Relaxed structures from a DFT study of the reaction N-H* + SiBr4 → N-SiBr3* + HBr (first ligand exchange) on β-Si3N4(0001) with 6.0 NH2 and 6.0 NH per nm²

They can include metastable forms, forms that only their symmetry keeps from distorting, and reference structures, such as a clean host or a free molecule. Many lattices were held, and may come from another functional. Learned potentials proposed many of the starting structures, and made any amorphous part.

A slab (4 Br, 45 H, 69 N and 46 Si atoms), relaxed in r2SCAN+rVV10 with the first 60 atoms held:
164
Lattice="13.1581 0 0 -6.5791 11.3953 0 0 0 27.5" pbc="T T F"
H 10.907 0.976 6
H 6.859 1.361 6
H 1.971 1.461 6
H 4.328 4.775 6
H 0.28 5.159 6
H 8.55 5.26 6
H -2.251 8.573 6
H 6.859 8.958 6
H 1.971 9.058 6
H 4.546 1.866 6.36
H -0.657 2.727 6.36
H 9.269 3.005 6.359
H -2.033 5.664 6.36
H 5.922 6.525 6.36
H 2.689 6.803 6.359
H 4.546 9.463 6.36
H -0.657 10.323 6.36
H -3.89 10.602 6.359
N 8.772 0 7.197
Si 10.487 0.212 7.197
Si 7.731 1.379 7.197
Si 1.52 2.207 7.197
N -0.203 2.392 7.197
N 4.609 2.426 7.197
N 8.752 2.779 7.197
N 2.193 3.798 7.197
Si 3.908 4.011 7.197
Si 1.152 5.177 7.197
Si 8.099 6.006 7.197
N -1.97 6.225 7.197
N 6.376 6.191 7.197
N 2.173 6.577 7.197
N -4.386 7.597 7.197
Si -2.672 7.809 7.197
Si 7.731 8.975 7.197
Si 1.52 9.804 7.197
N -0.203 9.989 7.197
N 4.609 10.023 7.197
N -4.406 10.375 7.197
N 4.386 0 8.649
N 10.985 1.02 8.649
N 1.97 1.372 8.649
N 6.783 1.406 8.649
Si 5.059 1.591 8.649
Si -1.152 2.42 8.649
Si 9.251 3.586 8.649
N -2.193 3.799 8.649
N 4.406 4.818 8.649
N 0.203 5.205 8.649
N 8.549 5.171 8.649
Si -1.52 5.389 8.649
Si 5.427 6.218 8.649
Si 2.672 7.384 8.649
N 4.386 7.597 8.649
N -2.173 8.617 8.649
N 1.97 8.969 8.649
N 6.782 9.003 8.649
Si 5.059 9.188 8.649
Si -1.152 10.017 8.649
Si -3.908 11.183 8.649
N 8.772 0 10.129
Si 10.493 0.2 10.101
Si 7.739 1.39 10.101
Si 1.506 2.207 10.102
N -0.218 2.391 10.094
N 4.618 2.413 10.095
N 8.759 2.793 10.094
N 2.193 3.798 10.131
Si 3.914 3.999 10.102
Si 1.16 5.188 10.101
Si 8.085 6.007 10.102
N -1.962 6.212 10.094
N 6.36 6.191 10.094
N 2.181 6.59 10.094
N -4.386 7.597 10.13
Si -2.666 7.797 10.101
Si 7.738 8.988 10.101
Si 1.506 9.806 10.098
N -0.219 9.989 10.095
N 4.618 10.01 10.094
N -4.398 10.389 10.094
N 1.956 8.974 11.548
N 10.992 1.003 11.554
N 1.954 1.376 11.556
N 6.795 1.418 11.555
Si 5.076 1.588 11.557
Si -1.162 2.408 11.555
Si 9.246 3.602 11.556
N -2.193 3.798 11.646
N 4.409 4.803 11.556
N 0.215 5.216 11.554
N 8.531 5.174 11.555
Si -1.504 5.385 11.555
Si 5.415 6.207 11.557
Si 2.667 7.4 11.555
N 4.386 7.598 11.648
N -2.169 8.6 11.554
N 6.794 9.016 11.555
Si 5.075 9.185 11.555
Si -1.161 10.004 11.558
Si -3.91 11.198 11.557
N 4.388 0 11.65
N -0.157 2.417 12.938
N 4.565 2.456 12.938
N 8.752 2.726 12.937
N 6.421 6.216 12.939
N -2.015 6.252 12.936
N 2.167 6.526 12.936
N -0.153 10.004 12.941
N 4.567 10.052 12.937
N -4.404 10.32 12.938
Si 10.479 0.228 13.017
Si 7.724 1.362 13.017
Si 1.538 2.208 13.018
Si 3.897 4.028 13.019
Si 1.143 5.161 13.017
Si 8.115 6.006 13.018
Si -2.684 7.822 13.014
Si 7.722 8.959 13.017
Si 1.544 9.806 13.009
N 8.774 0.001 13.175
N 2.192 3.798 13.18
N 8.77 7.596 13.177
H 4.149 1.823 13.623
H 9.51 2.679 13.62
H -0.497 3.098 13.619
H -2.431 5.619 13.621
H 2.92 6.488 13.625
H 6.085 6.9 13.619
H 4.135 9.416 13.611
H -3.647 10.274 13.621
H -0.492 10.679 13.628
N 10.91 1.13 14.427
N 6.725 1.289 14.427
N 2.104 1.375 14.424
N 4.331 4.933 14.428
N 0.14 5.086 14.424
N 8.682 5.176 14.425
N -2.244 8.722 14.425
N 6.72 8.887 14.424
N 2.138 8.979 14.4
H 6.041 9.625 14.549
H 1.791 0.422 14.557
H 11.888 1.337 14.575
H 6.066 2.043 14.571
H 8.373 4.223 14.563
H 5.311 5.142 14.562
H -0.517 5.84 14.576
H 1.813 8.04 14.585
H -1.258 8.899 14.564
H 2.176 9.543 15.238
H 10.455 0.826 15.278
H 7.223 1.062 15.278
H 2.046 1.907 15.283
H 3.901 4.605 15.283
H 0.627 4.84 15.275
H 8.625 5.711 15.281
H -2.68 8.386 15.275
H 7.215 8.684 15.283
Br -0.368 10.121 17.164
Br 1.54 7.096 17.466
Br 3.147 10.278 17.823
Si 1.296 9.148 18.206
Br 0.906 9.107 20.363

A slab (4 Br, 45 H, 69 N and 46 Si atoms), relaxed in r2SCAN+rVV10 with the first 60 atoms held:
164
Lattice="13.1581 0 0 -6.5791 11.3953 0 0 0 27.5" pbc="T T F"
H 10.907 0.976 6
H 6.859 1.361 6
H 1.971 1.461 6
H 4.328 4.775 6
H 0.28 5.159 6
H 8.55 5.26 6
H -2.251 8.573 6
H 6.859 8.958 6
H 1.971 9.058 6
H 4.546 1.866 6.36
H -0.657 2.727 6.36
H 9.269 3.005 6.359
H -2.033 5.664 6.36
H 5.922 6.525 6.36
H 2.689 6.803 6.359
H 4.546 9.463 6.36
H -0.657 10.323 6.36
H -3.89 10.602 6.359
N 8.772 0 7.197
Si 10.487 0.212 7.197
Si 7.731 1.379 7.197
Si 1.52 2.207 7.197
N -0.203 2.392 7.197
N 4.609 2.426 7.197
N 8.752 2.779 7.197
N 2.193 3.798 7.197
Si 3.908 4.011 7.197
Si 1.152 5.177 7.197
Si 8.099 6.006 7.197
N -1.97 6.225 7.197
N 6.376 6.191 7.197
N 2.173 6.577 7.197
N -4.386 7.597 7.197
Si -2.672 7.809 7.197
Si 7.731 8.975 7.197
Si 1.52 9.804 7.197
N -0.203 9.989 7.197
N 4.609 10.023 7.197
N -4.406 10.375 7.197
N 4.386 0 8.649
N 10.985 1.02 8.649
N 1.97 1.372 8.649
N 6.783 1.406 8.649
Si 5.059 1.591 8.649
Si -1.152 2.42 8.649
Si 9.251 3.586 8.649
N -2.193 3.799 8.649
N 4.406 4.818 8.649
N 0.203 5.205 8.649
N 8.549 5.171 8.649
Si -1.52 5.389 8.649
Si 5.427 6.218 8.649
Si 2.672 7.384 8.649
N 4.386 7.597 8.649
N -2.173 8.617 8.649
N 1.97 8.969 8.649
N 6.782 9.003 8.649
Si 5.059 9.188 8.649
Si -1.152 10.017 8.649
Si -3.908 11.183 8.649
Si 10.49 0.204 10.099
Si 7.738 1.39 10.102
Si 1.507 2.207 10.1
N -0.218 2.388 10.09
N 4.619 2.411 10.095
N 8.759 2.79 10.09
N 2.192 3.799 10.128
Si 3.913 3.996 10.099
Si 1.158 5.188 10.098
Si 8.085 6.008 10.1
N -1.964 6.214 10.09
N 6.359 6.194 10.094
N 2.176 6.597 10.096
N -4.385 7.598 10.129
Si -2.665 7.798 10.1
Si 7.739 8.986 10.101
Si 1.508 9.803 10.107
N -0.217 9.979 10.102
N 4.61 10.008 10.1
N -4.396 10.387 10.094
N 2.191 11.392 10.135
N 10.97 1.018 11.544
N 1.962 1.375 11.55
Si -1.163 2.411 11.549
Si 9.249 3.602 11.548
N 4.403 4.805 11.549
N 0.21 5.221 11.544
N 8.527 5.171 11.549
Si -1.508 5.387 11.55
N 6.799 1.416 11.556
Si 5.079 1.585 11.557
N -2.192 3.801 11.637
Si 5.413 6.204 11.553
Si 2.666 7.393 11.56
N -2.168 8.597 11.558
N 1.958 8.978 11.584
N 6.793 9.008 11.555
Si 5.076 9.188 11.558
Si -1.159 9.996 11.567
Si -3.906 11.197 11.554
N 4.383 7.598 11.661
N -2.184 11.389 11.656
N -0.148 2.422 12.92
N 4.561 2.456 12.928
N 8.76 2.734 12.927
N -2.027 6.249 12.929
N 6.418 6.207 12.934
N 2.163 6.515 12.944
N 4.573 10.084 12.927
N -4.409 10.324 12.934
Si 10.484 0.262 13.026
Si 7.718 1.39 13.028
Si 1.544 2.206 13.013
Si 3.896 4.024 13.013
Si 1.126 5.144 13.01
Si 8.112 5.995 13.015
Si -2.696 7.817 13.015
Si 7.732 8.958 13.011
Si 1.538 9.85 13.024
N -0.153 9.999 12.967
N 8.775 0.017 13.208
N 2.193 3.8 13.17
N 8.758 7.585 13.16
H 4.164 1.826 13.626
H 9.519 2.687 13.61
H -0.477 3.117 13.595
H -2.447 5.612 13.608
H 2.941 6.396 13.6
H 6.047 6.841 13.638
H -3.652 10.27 13.618
H -0.509 10.671 13.651
H 4.733 9.585 13.794
H 1.536 7.946 14.324
N 10.919 1.214 14.384
N 2.11 1.383 14.419
N 6.713 1.359 14.412
N 4.334 4.936 14.407
N 0.091 5.037 14.383
N 8.675 5.173 14.421
H 2.985 8.596 14.359
N -2.297 8.726 14.416
N 6.755 8.927 14.443
H 11.892 1.457 14.504
H 6.057 2.114 14.548
H -0.579 5.784 14.514
N 2.003 8.847 14.509
H 1.818 0.427 14.563
H 8.377 4.22 14.573
H 5.313 5.108 14.585
H -1.331 8.949 14.606
H 6.378 9.806 14.774
H 0.581 4.853 15.249
H 7.186 8.444 15.222
H 10.489 0.942 15.258
H 7.142 1.062 15.277
H 2.069 1.919 15.275
H 3.833 4.718 15.258
H 8.667 5.711 15.277
H -2.767 8.439 15.264
Br 4.033 9.975 16.431
Br 0.013 10.091 16.439
Si 1.985 9.026 16.581
Br 2.052 6.769 16.673
Br 1.995 9.24 18.91

A slab (4 Br, 45 H, 69 N and 46 Si atoms), relaxed in r2SCAN+rVV10 with the first 60 atoms held:
164
Lattice="13.1581 0 0 -6.5791 11.3953 0 0 0 27.5" pbc="T T F"
H 10.907 0.976 6
H 6.859 1.361 6
H 1.971 1.461 6
H 4.328 4.775 6
H 0.28 5.159 6
H 8.55 5.26 6
H -2.251 8.573 6
H 6.859 8.958 6
H 1.971 9.058 6
H 4.546 1.866 6.36
H -0.657 2.727 6.36
H 9.269 3.005 6.359
H -2.033 5.664 6.36
H 5.922 6.525 6.36
H 2.689 6.803 6.359
H 4.546 9.463 6.36
H -0.657 10.323 6.36
H -3.89 10.602 6.359
N 8.772 0 7.197
Si 10.487 0.212 7.197
Si 7.731 1.379 7.197
Si 1.52 2.207 7.197
N -0.203 2.392 7.197
N 4.609 2.426 7.197
N 8.752 2.779 7.197
N 2.193 3.798 7.197
Si 3.908 4.011 7.197
Si 1.152 5.177 7.197
Si 8.099 6.006 7.197
N -1.97 6.225 7.197
N 6.376 6.191 7.197
N 2.173 6.577 7.197
N -4.386 7.597 7.197
Si -2.672 7.809 7.197
Si 7.731 8.975 7.197
Si 1.52 9.804 7.197
N -0.203 9.989 7.197
N 4.609 10.023 7.197
N -4.406 10.375 7.197
N 4.386 0 8.649
N 10.985 1.02 8.649
N 1.97 1.372 8.649
N 6.783 1.406 8.649
Si 5.059 1.591 8.649
Si -1.152 2.42 8.649
Si 9.251 3.586 8.649
N -2.193 3.799 8.649
N 4.406 4.818 8.649
N 0.203 5.205 8.649
N 8.549 5.171 8.649
Si -1.52 5.389 8.649
Si 5.427 6.218 8.649
Si 2.672 7.384 8.649
N 4.386 7.597 8.649
N -2.173 8.617 8.649
N 1.97 8.969 8.649
N 6.782 9.003 8.649
Si 5.059 9.188 8.649
Si -1.152 10.017 8.649
Si -3.908 11.183 8.649
Si 10.495 0.201 10.106
Si 7.74 1.391 10.105
Si 1.502 2.212 10.1
N -0.224 2.391 10.095
N 4.623 2.418 10.089
N 8.766 2.787 10.092
N 2.19 3.803 10.124
Si 3.912 3.999 10.1
Si 1.157 5.192 10.104
Si 8.086 6.005 10.101
N -1.959 6.212 10.094
N 6.361 6.189 10.092
N 2.181 6.597 10.1
N -4.386 7.596 10.123
Si -2.666 7.794 10.099
Si 7.739 8.987 10.101
Si 1.503 9.802 10.102
N -0.219 9.986 10.093
N 4.611 10.006 10.098
N -4.404 10.392 10.089
N 2.193 11.388 10.143
Si 5.082 1.59 11.548
N -2.167 8.601 11.55
Si -1.193 10.019 11.534
Si -3.922 11.214 11.544
N 4.375 0.013 11.616
N 10.982 0.997 11.564
N 1.946 1.389 11.551
N 6.804 1.419 11.56
Si -1.165 2.405 11.562
Si 9.253 3.601 11.553
N -2.187 3.803 11.644
N 4.405 4.802 11.553
N 0.225 5.246 11.566
N 8.528 5.168 11.551
Si -1.5 5.392 11.561
Si 5.42 6.199 11.554
Si 2.685 7.394 11.556
N 4.394 7.596 11.635
N 1.927 8.96 11.587
N 6.798 9.017 11.555
Si 5.084 9.183 11.557
N -0.153 2.431 12.935
N 4.562 2.446 12.921
N 8.774 2.713 12.928
N 6.419 6.213 12.936
N -2.012 6.263 12.939
N 4.544 10.039 12.933
N -0.204 10.076 12.924
N -4.405 10.336 12.916
Si 10.484 0.223 13.041
Si 7.718 1.382 13.043
Si 1.54 2.218 13.021
Si 3.907 4.012 13.019
Si 1.151 5.168 13.032
Si 8.114 6.002 13.016
N 2.225 6.535 12.978
Si -2.692 7.832 13.016
Si 7.741 8.969 13.014
Si 1.473 9.86 12.985
N 8.767 7.589 13.147
N 2.199 3.811 13.168
N 2.186 11.382 13.229
H 4.18 1.816 13.626
H 9.515 2.687 13.629
H -0.5 3.093 13.63
H -2.437 5.632 13.621
H 3.053 6.349 13.56
H 6.068 6.879 13.625
H -3.666 10.304 13.619
H -0.534 10.78 13.589
H 4.432 9.435 13.746
H 1.912 7.824 14.111
N 10.927 1.126 14.427
N 6.722 1.343 14.425
N 2.108 1.392 14.422
N 4.345 4.893 14.416
N 0.154 5.124 14.431
N 8.685 5.177 14.417
N -2.329 8.742 14.421
N 6.803 8.929 14.444
H -0.553 5.84 14.533
H 0.52 8.559 14.542
N 1.531 8.74 14.492
H 1.79 0.446 14.583
H 11.906 1.343 14.555
H 6.059 2.081 14.604
H 8.37 4.231 14.582
H 5.3 5.159 14.594
H -1.445 9.164 14.65
H 6.2 9.692 14.71
H 10.499 0.812 15.29
H 7.07 0.911 15.271
H 2.103 1.935 15.275
H 3.805 4.785 15.261
H 0.648 4.983 15.304
H 8.683 5.718 15.271
H -2.816 8.477 15.267
H 7.226 8.506 15.258
Br 4.092 8.002 15.805
Si 1.989 8.974 16.269
Br -0.127 10.079 16.617
Br 3.007 10.747 17.252
Br 1.319 7.202 17.491

A slab (4 Br, 45 H, 69 N and 46 Si atoms), relaxed in r2SCAN+rVV10 with the first 60 atoms held:
164
Lattice="13.1581 0 0 -6.5791 11.3953 0 0 0 27.5" pbc="T T F"
H 10.907 0.976 6
H 6.859 1.361 6
H 1.971 1.461 6
H 4.328 4.775 6
H 0.28 5.159 6
H 8.55 5.26 6
H -2.251 8.573 6
H 6.859 8.958 6
H 1.971 9.058 6
H 4.546 1.866 6.36
H -0.657 2.727 6.36
H 9.269 3.005 6.359
H -2.033 5.664 6.36
H 5.922 6.525 6.36
H 2.689 6.803 6.359
H 4.546 9.463 6.36
H -0.657 10.323 6.36
H -3.89 10.602 6.359
N 8.772 0 7.197
Si 10.487 0.212 7.197
Si 7.731 1.379 7.197
Si 1.52 2.207 7.197
N -0.203 2.392 7.197
N 4.609 2.426 7.197
N 8.752 2.779 7.197
N 2.193 3.798 7.197
Si 3.908 4.011 7.197
Si 1.152 5.177 7.197
Si 8.099 6.006 7.197
N -1.97 6.225 7.197
N 6.376 6.191 7.197
N 2.173 6.577 7.197
N -4.386 7.597 7.197
Si -2.672 7.809 7.197
Si 7.731 8.975 7.197
Si 1.52 9.804 7.197
N -0.203 9.989 7.197
N 4.609 10.023 7.197
N -4.406 10.375 7.197
N 4.386 0 8.649
N 10.985 1.02 8.649
N 1.97 1.372 8.649
N 6.783 1.406 8.649
Si 5.059 1.591 8.649
Si -1.152 2.42 8.649
Si 9.251 3.586 8.649
N -2.193 3.799 8.649
N 4.406 4.818 8.649
N 0.203 5.205 8.649
N 8.549 5.171 8.649
Si -1.52 5.389 8.649
Si 5.427 6.218 8.649
Si 2.672 7.384 8.649
N 4.386 7.597 8.649
N -2.173 8.617 8.649
N 1.97 8.969 8.649
N 6.782 9.003 8.649
Si 5.059 9.188 8.649
Si -1.152 10.017 8.649
Si -3.908 11.183 8.649
Si 10.499 0.196 10.107
Si 7.748 1.389 10.1
Si 1.5 2.213 10.097
N -0.224 2.397 10.096
N 4.626 2.428 10.082
N 8.769 2.789 10.093
N 2.186 3.807 10.122
Si 3.909 4.005 10.108
Si 1.154 5.189 10.101
Si 8.087 6.005 10.103
N -1.956 6.211 10.095
N 6.359 6.178 10.098
N 2.183 6.595 10.109
N 8.771 7.595 10.115
Si -2.67 7.793 10.098
Si 7.736 8.985 10.108
Si 1.499 9.803 10.111
N -0.217 9.98 10.085
N 4.615 10.002 10.104
N -4.411 10.392 10.082
N 2.198 11.384 10.141
N 1.952 1.395 11.544
N 6.81 1.415 11.548
Si 5.091 1.568 11.515
Si 2.711 7.443 11.514
N -2.165 8.592 11.546
Si -1.199 10.012 11.518
Si -3.919 11.217 11.527
N 4.374 0.004 11.569
N 10.986 0.992 11.565
Si -1.167 2.402 11.562
Si 9.248 3.607 11.556
N -2.186 3.802 11.65
N 4.374 4.81 11.581
N 8.534 5.178 11.555
N 0.227 5.26 11.573
Si -1.514 5.396 11.565
Si 5.424 6.19 11.563
N 4.402 7.597 11.622
N 1.905 8.958 11.612
N 6.81 9.018 11.57
Si 5.102 9.191 11.572
N -0.136 2.44 12.923
N 4.567 2.394 12.885
N 8.765 2.72 12.929
N 6.413 6.196 12.943
N -2.016 6.265 12.945
N 4.537 10.028 12.945
N -0.219 10.101 12.896
N -4.386 10.354 12.899
Si 10.479 0.211 13.04
Si 7.716 1.38 13.034
Si 1.556 2.207 13.023
Si 1.126 5.096 13.03
Si 8.107 6.014 13.025
N 2.242 6.558 13.026
Si -2.7 7.84 13.021
Si 1.452 9.856 13.049
Si 3.944 3.95 13.052
N 8.761 7.596 13.138
Si 7.755 8.998 13.053
N 2.22 3.811 13.154
N 2.185 11.388 13.223
H 4.249 1.77 13.623
H 9.509 2.691 13.627
H -2.468 5.64 13.618
H 3.117 6.394 13.558
H -3.677 10.375 13.628
H -0.566 10.789 13.568
H -0.522 3.022 13.664
H 1.837 7.286 13.654
H 5.938 6.607 13.753
H 4.46 9.421 13.767
N 10.934 1.143 14.411
N 6.718 1.338 14.424
N 2.11 1.409 14.433
N 0.175 5.17 14.436
N 8.686 5.195 14.426
H 0.51 8.43 14.444
N -2.306 8.723 14.427
H -0.585 5.833 14.499
N 1.443 8.856 14.522
H 11.92 1.302 14.568
H 6.07 2.089 14.617
H 8.378 4.247 14.593
N 4.486 4.477 14.57
H 5.479 4.666 14.642
H -1.446 9.196 14.636
N 7.013 9.209 14.567
H 1.799 0.478 14.667
H 6.44 10.04 14.657
H 6.507 8.455 15.022
H 4.017 5.197 15.111
H -2.9 8.621 15.238
H 10.474 0.861 15.267
H 7.129 0.973 15.273
H 2.269 1.982 15.251
H 0.642 5.026 15.321
H 8.658 5.744 15.276
Br 4.383 7.525 15.472
Si 1.564 9.124 16.21
Br -0.298 10.23 16.857
Br 3.146 10.443 16.972
Br 1.362 7.248 17.353

A slab (4 Br, 45 H, 69 N and 46 Si atoms), relaxed in r2SCAN+rVV10 with the first 60 atoms held:
164
Lattice="13.1581 0 0 -6.5791 11.3953 0 0 0 27.5" pbc="T T F"
H 10.907 0.976 6
H 6.859 1.361 6
H 1.971 1.461 6
H 4.328 4.775 6
H 0.28 5.159 6
H 8.55 5.26 6
H -2.251 8.573 6
H 6.859 8.958 6
H 1.971 9.058 6
H 4.546 1.866 6.36
H -0.657 2.727 6.36
H 9.269 3.005 6.359
H -2.033 5.664 6.36
H 5.922 6.525 6.36
H 2.689 6.803 6.359
H 4.546 9.463 6.36
H -0.657 10.323 6.36
H -3.89 10.602 6.359
N 8.772 0 7.197
Si 10.487 0.212 7.197
Si 7.731 1.379 7.197
Si 1.52 2.207 7.197
N -0.203 2.392 7.197
N 4.609 2.426 7.197
N 8.752 2.779 7.197
N 2.193 3.798 7.197
Si 3.908 4.011 7.197
Si 1.152 5.177 7.197
Si 8.099 6.006 7.197
N -1.97 6.225 7.197
N 6.376 6.191 7.197
N 2.173 6.577 7.197
N -4.386 7.597 7.197
Si -2.672 7.809 7.197
Si 7.731 8.975 7.197
Si 1.52 9.804 7.197
N -0.203 9.989 7.197
N 4.609 10.023 7.197
N -4.406 10.375 7.197
N 4.386 0 8.649
N 10.985 1.02 8.649
N 1.97 1.372 8.649
N 6.783 1.406 8.649
Si 5.059 1.591 8.649
Si -1.152 2.42 8.649
Si 9.251 3.586 8.649
N -2.193 3.799 8.649
N 4.406 4.818 8.649
N 0.203 5.205 8.649
N 8.549 5.171 8.649
Si -1.52 5.389 8.649
Si 5.427 6.218 8.649
Si 2.672 7.384 8.649
N 4.386 7.597 8.649
N -2.173 8.617 8.649
N 1.97 8.969 8.649
N 6.782 9.003 8.649
Si 5.059 9.188 8.649
Si -1.152 10.017 8.649
Si -3.908 11.183 8.649
N 8.773 0 10.13
Si 10.494 0.2 10.102
Si 7.739 1.39 10.101
Si 1.506 2.208 10.101
N -0.219 2.391 10.094
N 4.617 2.413 10.094
N 8.76 2.792 10.094
N 2.193 3.798 10.131
Si 3.914 3.999 10.101
Si 1.16 5.188 10.101
Si 8.085 6.007 10.101
N -1.962 6.212 10.094
N 6.36 6.191 10.095
N 2.182 6.59 10.094
N -4.386 7.597 10.132
Si -2.665 7.797 10.101
Si 7.738 8.988 10.101
Si 1.506 9.806 10.099
N -0.219 9.99 10.093
N 4.618 10.01 10.095
N -4.4 10.39 10.094
N 4.385 0.002 11.644
N 10.993 1.001 11.556
N 1.951 1.376 11.555
N 6.795 1.421 11.555
Si 5.076 1.588 11.556
Si -1.162 2.408 11.556
Si 9.246 3.602 11.556
N -2.193 3.798 11.647
N 4.412 4.801 11.556
N 0.216 5.217 11.554
N 8.532 5.175 11.554
Si -1.503 5.385 11.555
Si 5.417 6.206 11.557
Si 2.667 7.399 11.556
N -2.166 8.6 11.554
N 1.952 8.972 11.551
N 6.795 9.016 11.557
Si 5.074 9.183 11.558
Si -1.165 10.007 11.553
Si -3.911 11.2 11.554
N 4.386 7.596 11.651
N -0.157 2.42 12.939
N 4.564 2.452 12.938
N 8.753 2.726 12.938
N 6.426 6.219 12.938
N -2.013 6.25 12.937
N 2.171 6.525 12.939
N -0.16 10.021 12.933
N 4.56 10.046 12.941
N -4.4 10.322 12.937
Si 10.476 0.226 13.019
Si 7.723 1.364 13.017
Si 1.537 2.21 13.018
Si 3.898 4.024 13.018
Si 1.144 5.161 13.017
Si 8.121 6.007 13.018
Si -2.676 7.824 13.018
Si 7.73 8.959 13.014
Si 1.533 9.81 13.008
N 8.771 0.001 13.171
N 2.194 3.799 13.181
N -4.381 7.597 13.181
H 4.145 1.819 13.621
H 9.512 2.675 13.619
H -0.494 3.104 13.619
H -2.437 5.616 13.616
H 2.927 6.482 13.624
H 6.087 6.898 13.621
H 4.132 9.415 13.621
H -3.638 10.272 13.615
H -0.496 10.702 13.615
N 10.912 1.129 14.427
N 6.726 1.286 14.426
N 2.101 1.377 14.423
N 4.342 4.928 14.422
N 0.14 5.084 14.421
N 8.69 5.173 14.419
N -2.237 8.725 14.425
N 6.732 8.896 14.429
N 2.085 8.98 14.417
H 1.757 8.032 14.546
H 6.061 9.647 14.538
H 1.792 0.423 14.552
H 11.893 1.341 14.552
H 6.058 2.031 14.572
H 8.383 4.221 14.559
H 5.325 5.12 14.562
H -0.528 5.832 14.554
H -1.258 8.936 14.561
H 10.494 0.786 15.283
H 7.221 1.055 15.278
H 2.033 1.909 15.281
H 3.894 4.633 15.28
H 0.641 4.878 15.276
H 8.66 5.708 15.277
H -2.674 8.409 15.281
H 7.26 8.756 15.282
H 1.974 9.526 15.263
Br 4.552 7.698 16.691
Br 1.09 7.132 17.448
Si 2.918 8.201 18.044
Br 2.527 10.371 17.952
Br 3.426 7.662 20.11

A slab (4 Br, 45 H, 69 N and 46 Si atoms), relaxed in r2SCAN+rVV10 with the first 60 atoms held:
164
Lattice="13.1581 0 0 -6.5791 11.3953 0 0 0 27.5" pbc="T T F"
H 10.907 0.976 6
H 6.859 1.361 6
H 1.971 1.461 6
H 4.328 4.775 6
H 0.28 5.159 6
H 8.55 5.26 6
H -2.251 8.573 6
H 6.859 8.958 6
H 1.971 9.058 6
H 4.546 1.866 6.36
H -0.657 2.727 6.36
H 9.269 3.005 6.359
H -2.033 5.664 6.36
H 5.922 6.525 6.36
H 2.689 6.803 6.359
H 4.546 9.463 6.36
H -0.657 10.323 6.36
H -3.89 10.602 6.359
N 8.772 0 7.197
Si 10.487 0.212 7.197
Si 7.731 1.379 7.197
Si 1.52 2.207 7.197
N -0.203 2.392 7.197
N 4.609 2.426 7.197
N 8.752 2.779 7.197
N 2.193 3.798 7.197
Si 3.908 4.011 7.197
Si 1.152 5.177 7.197
Si 8.099 6.006 7.197
N -1.97 6.225 7.197
N 6.376 6.191 7.197
N 2.173 6.577 7.197
N -4.386 7.597 7.197
Si -2.672 7.809 7.197
Si 7.731 8.975 7.197
Si 1.52 9.804 7.197
N -0.203 9.989 7.197
N 4.609 10.023 7.197
N -4.406 10.375 7.197
N 4.386 0 8.649
N 10.985 1.02 8.649
N 1.97 1.372 8.649
N 6.783 1.406 8.649
Si 5.059 1.591 8.649
Si -1.152 2.42 8.649
Si 9.251 3.586 8.649
N -2.193 3.799 8.649
N 4.406 4.818 8.649
N 0.203 5.205 8.649
N 8.549 5.171 8.649
Si -1.52 5.389 8.649
Si 5.427 6.218 8.649
Si 2.672 7.384 8.649
N 4.386 7.597 8.649
N -2.173 8.617 8.649
N 1.97 8.969 8.649
N 6.782 9.003 8.649
Si 5.059 9.188 8.649
Si -1.152 10.017 8.649
Si -3.908 11.183 8.649
Si 10.494 0.2 10.106
Si 7.741 1.388 10.106
Si 1.5 2.21 10.098
N -0.223 2.397 10.096
N 4.625 2.423 10.092
N 8.766 2.786 10.091
N 2.189 3.803 10.124
Si 3.911 3.999 10.098
Si 1.155 5.186 10.101
Si 8.089 6.004 10.102
N -1.959 6.213 10.093
N 6.362 6.184 10.092
N 2.188 6.588 10.107
N -4.386 7.595 10.119
Si -2.667 7.798 10.099
Si 7.741 8.987 10.101
Si 1.5 9.803 10.112
N -0.219 9.985 10.09
N 4.613 10.005 10.099
N -4.404 10.393 10.088
N 2.194 11.386 10.138
N 1.949 1.391 11.549
Si 5.091 1.588 11.549
Si 2.706 7.431 11.521
N -2.17 8.604 11.545
Si -1.189 10.021 11.534
Si -3.917 11.214 11.542
N 4.376 0.016 11.609
N 10.986 0.995 11.561
N 6.807 1.418 11.559
Si -1.171 2.403 11.56
Si 9.244 3.594 11.558
N -2.192 3.801 11.646
N 4.385 4.818 11.554
N 8.527 5.167 11.551
N 0.219 5.25 11.565
Si -1.517 5.392 11.56
Si 5.429 6.2 11.554
N 4.403 7.599 11.635
N 1.921 8.955 11.597
N 6.805 9.017 11.555
Si 5.095 9.194 11.563
N -0.148 2.439 12.926
N 4.576 2.449 12.926
N 8.761 2.709 12.932
N 6.42 6.215 12.94
N -2.012 6.265 12.94
N 4.56 10.041 12.937
N -0.202 10.071 12.908
N -4.401 10.344 12.915
Si 10.48 0.218 13.039
Si 7.721 1.358 13.048
Si 1.541 2.21 13.02
Si 3.916 4.004 13.014
Si 1.108 5.113 13.031
Si 8.119 6.006 13.016
N 2.23 6.551 13.02
Si -2.687 7.84 13.018
Si 7.748 8.975 13.017
N 8.771 7.592 13.137
Si 1.474 9.827 13.052
N 2.202 3.813 13.152
N 2.193 11.372 13.199
H 3.096 6.265 13.535
H 4.215 1.819 13.642
H 9.5 2.689 13.636
H -2.454 5.638 13.617
H 6.081 6.902 13.615
H -3.658 10.308 13.615
H -0.56 10.717 13.614
H -0.536 3.019 13.668
H 1.866 7.311 13.669
H 4.412 9.431 13.743
N 10.926 1.127 14.425
N 6.743 1.31 14.441
N 2.107 1.404 14.426
N 4.298 4.941 14.388
N 0.158 5.168 14.441
N 8.694 5.182 14.414
N -2.342 8.747 14.424
N 6.83 8.932 14.449
H -0.574 5.863 14.5
N 1.521 8.802 14.489
H 1.809 0.453 14.591
H 11.912 1.273 14.591
H 8.379 4.237 14.587
H 5.241 5.252 14.566
H 0.518 8.605 14.561
H 6.1 2.053 14.666
H -1.452 9.121 14.714
H 6.179 9.65 14.72
H 3.771 4.82 15.241
H -2.88 8.502 15.245
H 7.044 0.792 15.257
H 10.465 0.813 15.274
H 2.104 1.947 15.279
H 0.655 5.091 15.321
H 8.706 5.725 15.268
H 7.219 8.468 15.256
Br 4.145 8.017 15.753
Si 1.982 8.936 16.175
Br -0.207 9.971 16.729
Br 2.952 10.732 17.178
Br 1.399 7.115 17.395
